Calculations on an O atom (bonded to 1 In, 1 Ga and 1 Zn at 1.85 to 2.08 Å) (the higher in coupling of 2 such) in a-In–Ga–Zn–O with cation ratio In:Ga:Zn = 3:1:2 (pristine structure from quench run 6) with r2SCAN with semicore states (remark: such values missed their lab check; a learned potential made the glass) yield a quadrupole coupling C_Q of ¹⁷O of 5.11 MHz.
Calculations on NH₃* → NH₂* + H* on ethylbenzene-precovered Mo(110) (1.7 molecules/nm²) (1.75 nm² cell, PhEt: ethylbenzene) with optB88-vdW//rev-vdW-DF2 (remark: the same calculation in rev-vdW-DF2 missed its lab check on clean surfaces' barriers; the search may have missed a lower arrangement of the layer) yield an activation barrier from the adsorbed reactant of 0.75 eV and a reverse activation barrier from the separately adsorbed products of 1.70 eV.
Calculations on an N atom (in C12H31MoN4; bonded to C and Mo) of the adsorbed product of the step O-H* + Mo(NtBu)2(NMe2)2 → O-Mo(NtBu)(NHtBu)(NMe2)2* on low-cristobalite SiO₂ (101) facet terminated by single silanols at 4.9/nm² (θ = 0.61 nm⁻²) with r2SCAN on r2SCAN+rVV10 geometries (remark: the product may have lower forms) yield a Bader charge of N (ground state) of -1.06 e, a Bader charge of N (with the core hole, counting its charge) of -1.03 e and an adsorbate's gain of Bader electrons with the core hole (which overstates the charge transfer) of 0.18.
Calculations on an O atom (bonded to 4 In at 2.03 to 2.35 Å) in amorphous In-Ga-Zn oxide (In:Ga:Zn = 2:1:3) (defect-free, quenched sample 2) with r2SCAN with semicore states (remark: such values missed their lab check; a learned potential made the glass) yield a quadrupole coupling C_Q of ¹⁷O of -1.64 MHz.
With LAK on r2SCAN geometries, we obtain for a Ga atom (bonded to 5 O; 3.81 Å from the defect) at an O vacancy holding one H (charge +1; as H on metal; the missing O was bonded to 2 In and 1 Ga; nearest metals Ga at 1.9 Å, In at 2.0 Å, In at 2.1 Å, Ga at 3.4 Å and In at 3.6 Å) in amorphous In-Ga oxide (In:Ga = 2:1) (remark: such values missed their lab check; a learned potential made the glass) a quadrupole coupling C_Q of ⁷¹Ga of 18.5 MHz.
With RPBE, we obtain for titanium substituting for aluminum in Ru₂Al₃ (I4/mmm, tetragonal) (Al site with multiplicity 2 and Wyckoff letter a) (remark: not checked against measurements) a formation energy relative to that of Ti's most stable site (extreme Ru-rich limit, where a native defect costs no energy) of 0.00 eV, a formation energy relative to that of Ti's most stable site (extreme Al-rich limit, where a native defect costs no energy) of 0.00 eV and a formation energy relative to that of Ti's most stable site (chemical potentials midway between their two extremes) of 0.00 eV.
With HSE06-D3//r2SCAN+rVV10, we obtain for ZrCl₄ precursor or reactant on a fluorinated α-Al₂O₃(0001) surface with 15.3 bridging fluorine atoms per nm² (non-dissociative adsorption, θ = 0.73 nm⁻²) (remark: not checked against measurements) an adsorption energy (negative if bound) of -0.55 eV.
With ωB97M-V//ωB97X-D3(BJ), we obtain for I loss from MoO₂I₂⁺ to give MoO₂I⁺ in the gas phase (remark: not checked against measurements) a dissociation energy at 0 K of 1.90 eV.
With PBEsol on rescaled r2SCAN geometries, we obtain for a free-standing 0.85 nm thick (100) film of TiN (Fm-3m) (4 atomic layers) a density of states at the Fermi level of 0.600 states/(eV atom).
Calculations on hydrogen substituting for oxygen in monoclinic hafnium oxide (P2₁/c, monoclinic) (threefold-coordinated O site, -1 charge state, off-center H, free-carrier scattering neglected, defect concentration 1×10²⁰ cm⁻³, directionally averaged) with HSE06 (partly with r2SCAN force constants) + T-matrix and Boltzmann transport (remark: the same calculation in r2SCAN missed its lab check on dopants that give free carriers; the defect's scattering is probably a little low; the change in the bonds probably reaches beyond the atoms calculated; the host's anharmonic force constants fit less well than usual; rough, as an atom is too loosely held to be harmonic) yield a reduction of the lattice thermal conductivity at 300 K of 25 % and an added thermal resistivity at 300 K of 26 m K/kW.
Calculations on double-layer α-In₂Se₃ with an AcBbA lower layer (4-fold side up) and a BcCaB upper layer (4-fold side down) (biaxial strain ε = +4%, site order: bottom to top, uppercase = anion) with rev-vdW-DF2 (remark: not checked against measurements) yield a valence band maximum relative to the vacuum above of -6.626 eV and a conduction band minimum relative to the vacuum above of -6.265 eV.
With r2SCAN+rVV10, we obtain for a surface Si atom (bonded to 3 Ge, and to Hf of the adsorbate; 0.2 Å above the adsorbate-free surface's top heavy atom) beside the adsorbed product of the step Si-H* + Hf(NEtMe)4 → Si-Hf(NEtMe)3* + HNEtMe on Si₀.₅Ge₀.₅(100)-(2×1):H with one H per dimer atom (θ = 0.82 nm⁻²) (remark: one random arrangement of the alloy; the product may have lower forms) a shortest bond length Si-Ge of 2.41 Å, a longest bond length Si-Ge of 2.47 Å and a bond length Si-Hf (to the adsorbate) of 2.78 Å.
Calculations on gaseous Te(NMe2)2 with PBE0-D3(BJ) yield a dipole moment of 1.40 D, a HOMO energy of -5.94 eV, a calculated HOMO-LUMO gap of 5.58 eV, a zero-point energy of 429.7 kJ/mol, a standard entropy at 298 K of 414 J/(mol K) and a harmonic wavenumber of the strongest infrared band of 3033 cm-1.
Calculations on antisite disorder in PtSi (Pnma) (long-range order parameter 0.50, where 1 is ordered and 0 random, atoms at rest, averaged over directions) with PBEsol + Kubo-Greenwood (remark: not checked against measurements; the perfect host distorts too; part may come from the host's own distortion; the lattice partly rebuilt itself on relaxing; a cell changed shape, which a film might not allow; not fully relaxed) yield a residual resistivity of 191 μΩ cm.
Calculations on polar orthorhombic (Pca21) ZrO2 with Ga on 6.25% of the cation sites and compensating vacancies on 1.56% of the O sites ((001) film at -1% biaxial strain, one quasi-random Zr30Ga2O63 cell, single domain, axis 1 the long one and 3 along the polarization as counted from fluorite) with PBEsol (remark: not checked against measurements) yield an elastic constant C44 of 66 GPa, an elastic constant C55 of 63 GPa and an elastic constant C66 of 104 GPa.
Calculations on t-ZrO₂:Ba (P42/nmc) with 3.12% Ba on the cation sublattice and 1.56% charge-compensating V_O on the O sublattice (on a (111) polar-phase template at 0% epitaxial strain, in its own energetically favored orientation, one Zr₃₁BaO₆₃ quasirandom configuration) with PBEsol (remark: not checked against measurements) yield a shortest edge of the pseudocubic cell of 5.099 Å, a middle edge of the pseudocubic cell of 5.101 Å and a longest edge of the pseudocubic cell of 5.200 Å.